DFT results

trigonal Hf5TiC3N3 (P3m1, trigonal), point defect O_N (site 2 of 3), 1 in 9
functional: BEEF-vdW
density of states within about 0.4 eV of the Fermi level: 0.259 states/eV per atom

tetragonal Cu2SiSe4 (I-42m, tetragonal), point defect S_Se, 1 in 20
functional: HISS
density of states within about 0.4 eV of the Fermi level: 0.583 states/eV per atom

hexagonal MoAl5 (P6322, hexagonal), point defect Na_Al (site 1 of 3), 1 in 40
functional: r2SCAN+SOC
density of states within about 0.4 eV of the Fermi level: 0.220 states/eV per atom

tetragonal Mg5RhAg (P4/mmm, tetragonal), point defect Ru_Rh, 1 in 4
functional: PBEsol
density of states within about 0.4 eV of the Fermi level: 0.406 states/eV per atom

trigonal SnPtSe4 (P-3m1, trigonal), point defect Sb_Se (site 4 of 4), 1 in 24
functional: HISS
density of states within about 0.4 eV of the Fermi level: 0.173 states/eV per atom

Zr3CP (Cmcm)
functional: PBEsol
density of states within about 0.4 eV of the Fermi level: 0.462 states/eV per atom

tetragonal Sr2PdAg3Zn4 (P-4m2, tetragonal)
functional: PBEsol
density of states within about 0.4 eV of the Fermi level: 0.474 states/eV per atom

Cr3Si-type Mo3Sn, point defect As_Sn, 12.5% As
functional: BEEF-vdW
density of states within about 0.4 eV of the Fermi level: 0.607 states/eV per atom

monoclinic Pt5P2 (C2/c, monoclinic), point defect Ni_Pt (site 3 of 3), 3.33% Ni
functional: HSE06
density of states within about 0.4 eV of the Fermi level: 0.296 states/eV per atom

hexagonal PtPd3 (P-6m2, hexagonal), point defect Ir_Pt, 1 in 9
functional: optB88-vdW
density of states within about 0.4 eV of the Fermi level: 1.691 states/eV per atom

rhombohedral ZrPd4Al3 (R-3m, rhombohedral), point defect Hf_Zr, 1 in 4
functional: PBEsol
density of states within about 0.4 eV of the Fermi level: 0.504 states/eV per atom

monoclinic BaSr2Pd2Cd2 (C2/c, monoclinic)
functional: r²SCAN
density of states within about 0.4 eV of the Fermi level: 0.487 states/eV per atom
energy of mixing from Ba3Pd2Cd2 and Sr3Pd2Cd2 in the Immm structure: 4.385 meV/atom

monoclinic Ca3Ni7B2 (C2/m, monoclinic), point defect Ag_Ni (12-fold site), 1 in 21
functional: HSE06
density of states within about 0.4 eV of the Fermi level: 0.242 states/eV per atom

BaGe3 (I4/mmm), Ca substituting for Ba (12-fold site), 1 in 8
functional: PBEsol
density of states within about 0.4 eV of the Fermi level: 0.408 states/eV per atom

orthorhombic AgS2 (Fmmm, orthorhombic), point defect Hg_Ag, 1 in 10
functional: MS1
density of states within about 0.4 eV of the Fermi level: 0.168 states/eV per atom

trigonal CoAu3Al6 (P3m1, trigonal)
functional: PBEsol
density of states within about 0.4 eV of the Fermi level: 0.247 states/eV per atom